DFT results

compound	symmetry	case	theory	remark	result
hexagonal BN	-	carbon–boron defect pair (CN–BN), at the measured lattice, charge 0, spin 1/2, about C1 symmetry, nucleus: N with 3 B at 1.47 to 1.48 Å, 2.76 Å from the atom with the most spin	DD-PBE0 on HSE06 geometries	the sign means little, as η is near 1	quadrupole coupling eQVzz/h of ¹⁴N -0.49 MHz
wurtzite AlN	P63mc	Ga on Al's site next to Zn on Al's site, charge 0, spin 1/2, about Cs symmetry, nucleus: N with 2 Al at 1.85 Å, 1 Ga at 1.95 Å and 1 Zn at 1.96 Å, 3.23 Å from the atom with the most spin	r2SCAN on HSE06 geometries	-	quadrupole coupling eQVzz/h of ¹⁴N 1.59 MHz; net spin on the atom (in its Voronoi cell) 0.084 electrons
ferroelectric orthorhombic HfO2	-	nitrogen–nitrogen defect pair (NO–NO), charge +1, spin 1/2, on the O site with 3 Hf at a mean 2.10 Å and the O site with 3 Hf at a mean 2.10 Å, about C1 symmetry, nucleus: N with 1 N at 1.37 Å and 4 Hf at 2.17 to 2.90 Å, part of the defect, 1.37 Å from the atom with the most spin	DFT-HSE06	the electron may be partly the host's own; the sign means little, as η is near 1	quadrupole coupling eQVzz/h of ¹⁴N -3.52 MHz; field-gradient asymmetry η 0.91
GaN	-	hydrogen–arsenic defect pair (H_{i}–As_{N}), charge 0, spin 1/2, about Cs symmetry, nucleus: N with 4 Ga at 1.93 to 1.97 Å, 1.97 Å from the atom with the most spin	r2SCAN on HSE06 geometries	this charge is never the stable one	quadrupole coupling eQVzz/h of ¹⁴N 0.35 MHz; net spin on the atom (in its Voronoi cell) 0.066 electrons